Computed values

With r2SCAN+rVV10//rev-vdW-DF2, we obtain for the dissociation of adsorbed CoH(PF3)4 into adsorbed Co(PF3)4 and H on the Co/Si-terminated CoSi(100) surface (remark: this method puts whole depositions too far uphill; the slab's lower magnetic state isn't used) a ΔEr (each adsorbed species calculated separately) of -0.19 eV.
With optB88-vdW//r2SCAN+rVV10, we obtain for the reaction [C2H5O]* + Mo(NtBu)2(NMe2)2 → NMe2* + [C2H5O]Mo(NtBu)2(NMe2) (Mo(NtBu)2(NMe2)2 = bis(tert-butylimido)bis(dimethylamido)molybdenum) at a full inhibitor layer of ethanol (bound by EtOH → C2H5O* + ½ H2; 6.7 per nm²), less one molecule per cell, on bare W(110) (1.48 nm² cell) (remark: not checked against measurements; the reference layer relaxed to a lower form; the separated products may be too high) a ΔE_rxn (separated reactants → separated products) of 0.99 eV.
Calculations on the reaction SiCl* → Cl* + Si* on Mo/Si-terminated tetragonal MoSi2(110) with optB88-vdW//rev-vdW-DF2 (remark: not checked against measurements) yield a ΔEr (each adsorbed species calculated separately) of -0.45 eV.
With optB88-vdW//rev-vdW-DF2, we obtain for the reaction CH3CH(CH)NC(CH3)NCH(CH3)CH3* → CH3CH(CH)NC(CH3)NCH(CH2)CH3* + H* on Co(0001) (remark: not checked against measurements) a ΔEr (each adsorbed species calculated separately) of 0.13 eV.